First-principles data

Formula & System & Theory & Remark & min E_seg vs. substitutional solute in bulk Mo (E_seg < 0: segregation favored) [eV] \\
\hline
P at the Σ17 (530)[001] symmetric tilt grain boundary in bcc Mo & one solute atom per 0.87 nm² & r2SCAN meta-GGA & this method missed its lab check & -1.88 \\